{"compound": "HfPt2S6", "space_group": "P-31m, No. 162", "system": "2D slab, 1-layer", "method": "PBEsol", "remark": "doubtful: it includes the strain energy of another functional's geometry", "formation energy per atom [eV per atom]": -0.80}
{"compound": "Ni2Ag3", "space_group": "C2/m, No. 12", "method": "PBEsol", "formation energy per atom [eV per atom]": 0.19}
{"compound": "IrPt3Si4", "space_group": "Pm, No. 6", "method": "PET-OMAD-S (machine-learned potential)", "formation energy per atom [eV per atom]": -0.76}
{"compound": "Ge4TeSe3", "system": "sheet", "method": "SCAN", "remark": "doubtful: it includes the strain energy of another functional's geometry", "formation energy per atom [eV per atom]": -0.06}
{"compound": "SiC3", "space_group": "C2", "method": "r2SCAN", "formation energy per atom [eV per atom]": 0.93}
{"compound": "NaLiCO3", "space_group": "C2/m", "method": "MACE-MPA-0+D3(BJ) (machine-learned potential)", "formation energy per atom [eV per atom]": -1.92}
{"compound": "AlSb", "space_group": "F-43m", "method": "LAK", "remark": "doubtful: it includes the strain energy of another functional's geometry", "formation energy per atom [eV per atom]": -0.25, "measured": "formation enthalpy = -12.034 kcal/mol (298 K)"}
{"compound": "Hf4Si4P2ICl", "space_group": "I4mm", "method": "PBEsol", "formation energy per atom [eV per atom]": -0.79}